Simulation summary

| Formula | Space group | Case | Method | Remark | Result |
|---|---|---|---|---|---|
| hydroxylated monoclinic HfO$_2$ (-111) facet with 2.3 terminal OH and 2.3 μ-OH groups per nm² | - | surface Hf atom (bonded to 6 O, and to O of the adsorbate; 1.8 Å below the adsorbate-free surface's top heavy atom; one of 2 alike) beside reacted acetic acid (split into C2H3O2 (on Hf) and H (on O)), coverage 0.76 × 10¹⁴ cm⁻² | r2SCAN on r2SCAN+rVV10 geometries | other products may be lower | Bader charge of Hf (ground state) 2.67 e; Bader charge of Hf (with the core hole, counting its charge) 2.82 e |
| NH$_2$/NH-terminated β-Si$_3$N$_4$(0001) with 6.0 NH$_2$ nm⁻² and 6.0 NH nm⁻² | - | Hf atom (in C13H17HfO; bonded to O and 10 C, and to N of the surface) of the adsorbed product of the step N-H* + Hf(MeCp)2Me(OMe) → N-Hf(MeCp)2(OMe)* + CH4, coverage 0.67 × 10¹⁴ cm⁻² | r2SCAN on r2SCAN+rVV10 geometries | the product may have lower forms | Bader charge of Hf (ground state) 2.32 e; Bader charge of Hf (with the core hole, counting its charge) 2.26 e; adsorbate's gain of Bader electrons with the core hole (which overstates the charge transfer) 0.27 |
| one Hf atom on free-standing monolayer h-BN with a single B vacancy whose 3 rim atoms are replaced by O | - | where it lands | r2SCAN+rVV10 | - | Bader charge of Hf 1.38 e; Hirshfeld moment of Hf 1.28 μB; net spin moment 2 μB; shortest Hf-O distance 1.91 Å; shortest Hf-B distance 2.27 Å |
| W(110)/a-HfO$_2$/W(110) stack with 6.2 extra O atoms per nm² | - | Hf atom (bonded to 8 O at 2.09 to 2.38 Å; 3.0 Å into the amorphous HfO2 from the electrode's outer plane) in a stack | DFT-r2SCAN | one small model of the interface; the stack has a lower, rebuilt form | Bader charge of Hf (ground state) 2.71 e; gain of electrons on the atom with a core hole (in the bands within about 1 eV of the Fermi level) 0.54 |
| ordered Hf$_{0.5}$Zr$_{0.5}$O$_2$ | No. 7 | vacancy on the hafnium sublattice ($\mathrm{V_{Hf}}$), polar orthorhombic phase, Hf and Zr in alternate (001) planes, charge -2, atom: Hf with 6 O at 2.01 to 2.22 Å, 3.9 Å from the defect | DFT-r2SCAN | - | Bader charge of Hf (ground state) 2.61 e; change in the Bader charge of Hf (from the perfect crystal) -0.05 e |
| a-SiO$_2$ (4.1 OH/nm²) | - | Hf atom (in C12H14Hf; bonded to 10 C, and to 2 O of the surface) of the adsorbed product of the step O-H* + O-Hf(MeCp)2(OMe)* → (O)2Hf(MeCp)2* + MeOH (earlier: Hf(MeCp)2Me(OMe) binds at O-H and loses Me as CH4), coverage 0.69 × 10¹⁴ cm⁻² | r2SCAN on r2SCAN+rVV10 geometries | one small patch, and a learned potential made the glass; the surface is metastable, as it has a lower form; the product may have lower forms | Bader charge of Hf (ground state) 2.35 e; Bader charge of Hf (with the core hole, counting its charge) 2.30 e; adsorbate's gain of Bader electrons with the core hole (which overstates the charge transfer) 0.27 |
| hydroxylated β-Ga2O3(010), with 5.8 terminal OH and 5.8 bridging OH per nm² | - | Hf atom (in C9H24HfN3; bonded to 3 N, and to 3 O of the surface) of the adsorbed product of the step O-H* + Hf(NEtMe)4 → O-Hf(NEtMe)3* + HNEtMe, coverage 0.73 per nm² | r2SCAN on r2SCAN+rVV10 geometries | the product may have lower forms | Bader charge of Hf (ground state) 2.48 e; Bader charge of Hf (with the core hole, counting its charge) 2.50 e; adsorbate's gain of Bader electrons with the core hole (which overstates the charge transfer) 0.23 |
| bare Cu(111) | - | Hf atom (bonded to 3 N and 5 C) of intact adsorbed HfCp(NMe2)3, coverage 0.67 per nm² | r2SCAN on r2SCAN+rVV10 geometries | - | Bader charge of Hf (ground state) 2.24 e; Bader charge of Hf (with the core hole, counting its charge) 2.02 e; adsorbate's gain of Bader electrons with the core hole (which overstates the charge transfer) 0.85 |
| 4H-SiC(0001), with one H on each top Si atom | - | Hf atom (in Cl3Hf; bonded to 3 Cl, and to Si of the surface) of the adsorbed product of the step Si-H* + HfCl4 → Si-HfCl3* + HCl, coverage 1.02 per nm² | r2SCAN on r2SCAN+rVV10 geometries | the product may have lower forms | Bader charge of Hf (ground state) 2.15 e; Bader charge of Hf (with the core hole, counting its charge) 1.94 e; adsorbate's gain of Bader electrons with the core hole (which overstates the charge transfer) 0.60 |
| metal-insulator-metal stack of monoclinic (010) HfO$_2$ with (001) TiN electrodes and an additional oxygen dose of 3.7 × 10¹⁴ atoms/cm² | - | Hf atom (bonded to 6 O at 1.98 to 2.29 Å; bonded to the added O; 3.0 Å into the monoclinic HfO2(010) from the electrode's outer plane) at interstitial O (2.0 Å into the monoclinic HfO2(010) from the electrode's outer plane) in a stack | DFT-r2SCAN | one small model of the interface; includes a wider rearrangement of the stack | Bader charge of Hf (ground state) 2.69 e; gain of electrons on the atom with a core hole (in the bands within about 1 eV of the Fermi level) 0.32 |
| zircon-type hafnium(IV) silicate | - | oxygen–silicon divacancy ($\mathrm{V_{O}}$–$\mathrm{V_{Si}}$), charge -2, atom: Hf with 8 O at 1.99 to 2.69 Å, 2.6 Å from the defect | DFT-r2SCAN | - | Bader charge of Hf (ground state) 2.69 e; change in the Bader charge of Hf (from the perfect crystal) -0.05 e |
| (001)-oriented monoclinic HfO$_2$ between (001)-oriented TaN electrodes | - | Hf atom (bonded to 5 O at 2.02 to 2.25 Å and 1 N at 2.20 Å; 2.4 Å into the monoclinic HfO2(001) from the electrode's outer plane) in a stack | DFT-r2SCAN | one small model of the interface; the stack has a lower, rebuilt form | Bader charge of Hf (ground state) 2.64 e; gain of electrons on the atom with a core hole (in the bands within about 1 eV of the Fermi level) 0.56 |
| H-terminated Si(110) (one H per top-layer Si atom) | - | Hf atom (in Cl3Hf; bonded to 3 Cl, and to Si of the surface) of the adsorbed product of the step Si-H* + HfCl4 → Si-HfCl3* + HCl, coverage 0.80 × 10¹⁴ cm⁻² | r2SCAN on r2SCAN+rVV10 geometries | the product may have lower forms; less sure, as electrons probably drifted into a level that the hole pulls down | Bader charge of Hf (with the core hole, counting its charge) 1.85 e; adsorbate's gain of Bader electrons with the core hole (which overstates the charge transfer) 0.74 |
| α-Al2O3 | R-3c | Hf on Al's site, charge -1, atom: Hf with 6 O at 2.03 to 2.22 Å, part of the defect | DFT-r2SCAN | - | Bader charge of Hf (ground state) 1.58 e |
| isolated Hf atom on defective free-standing ML 1H-TaS$_2$ (one V_S, upper S sublayer) | - | landing site for approach from below | rev-vdW-DF2 | - | Bader charge of Hf 1.61 e; Hirshfeld moment of Hf 0.00 μB; net spin moment 0 μB; shortest Hf-S distance 2.31 Å; shortest Hf-Ta distance 3.10 Å |
| amorphous HfO2 and amorphous SiO2 between TiN(001) electrodes with 1.7 more O per nm² | - | Hf atom (bonded to 6 O at 1.95 to 2.34 Å; 3.6 Å into the amorphous HfO2 from the electrode's outer plane) in a stack | DFT-r2SCAN | one small model of the interface | Bader charge of Hf (ground state) 2.69 e |